Cr5Ho13Sb6O42 [C2/m, #12]; r2SCAN+U; volume per atom 12.1 Å³/atom
Re3TaC2 [P-6m2, #187]; r²SCAN; elastic shear modulus 208 GPa; Young's modulus E 527 GPa
TlGe2PTe4 [Cmmm, #65]; r²SCAN; calculated min. direct gap 0.07 eV
(101) TaTiLuO6 surface [P2_1/c, #14]; r²SCAN; surface energy per unit area 1.10 J/m2